DFT results

At the HSE level, an O atom (bonded to 2 Si at 1.66 to 1.68 Å with an angle of 120°; 1.5 Å from the defect's centre; 0.3 Å into the Si from the interface) at a Si vacancy (charge 0; 1.0 Å into the Si from the interface) in a stack of SiO2 on Si(110) (remark: one small model of the interface; atoms move off their sites) shows an intrinsic-atomic-orbital (IAO) charge of O (ground state) of -0.91 e.